- Ti–O bond cleavage in TiF3-OTi(OH)3 (a cluster model of TiO2) by HF2⁻ in aqueous solution, 3 added explicit waters, c(etchant) = 1 mol/L, via initial addition of the new group to the metal: PBE0-D3(BJ)/SMD//B3LYP-D4 (remark: this method missed its lab check; includes the metal's uptake of water; the metal may hold too few waters; forms with a further bridge, which can be much lower, were left out) G_rel of the reactant complex (RC) at 25 °C, with the infinitely separated reactants set to zero -29.6 kJ/mol, activation free energy ΔG‡ from the isolated reactants to TS1 at 25 °C (H transfer with formation of the Ti-F bond) -4.3 kJ/mol, Gibbs free energy of the first intermediate (bond intact, new non-water ligand on the metal) relative to the separated reactants at 25 °C -47.1 kJ/mol, Gibbs free energy ΔG at 25 °C of the second transition state, in which the Ti–F bond forms and hydrogen is transferred, referenced to infinitely separated reactants -24.5 kJ/mol, relative Gibbs energy ΔG of INT2 (bond uncleaved, incoming non-water group bound to the metal, 25 °C, separated reactants as zero) -59.6 kJ/mol, free energy of the third activated complex (H transfer) relative to the sum of the individual reactant free energies at 25 °C -51.4 kJ/mol
- Y–O scission reaction between H3PO4 and a water-solvated yttrium silicate cluster (Y(OH)2(H2O)-OSi(OH)3), 3 added explicit waters, c(etchant) = 1 mol/L, via initial addition of the new group to the metal: PBE0-D3(BJ)/SMD//B3LYP-D4 (remark: this method missed its lab check; includes the metal's uptake of water; the metal may hold too few waters; forms with a further bridge, which can be much lower, were left out) G_rel of the reactant complex (RC) at 25 °C, with the infinitely separated reactants set to zero -96.8 kJ/mol, G_rel of the 1st TS (forming Y–O bond, 25 °C, zero at separated reactants) -80.9 kJ/mol, Gibbs free energy of the first intermediate (bond intact, new non-water ligand on the metal) relative to the separated reactants at 25 °C -123.6 kJ/mol, Gibbs free energy of TS2 (2 H transfers) relative to the separated reactants at 25 °C -100.4 kJ/mol, relative Gibbs energy ΔG of INT2 (bond uncleaved, incoming non-water group bound to the metal, 25 °C, separated reactants as zero) -105.0 kJ/mol, G(product complex) − G(separated reactants) at 25 °C -96.5 kJ/mol